iridium platinum germanide (IrPtGe2) [No. 31], P = 12 GPa
functional: r2SCAN meta-GGA
maximum first-shell Ir–neighbour separation r_max: 3.009 Å
volume change: -5.530 %

barium titanium manganese oxide (Ba6Ti5MnO18) [No. 156]
functional: PBE+U
atomic volume: 13.5 Å^3/atom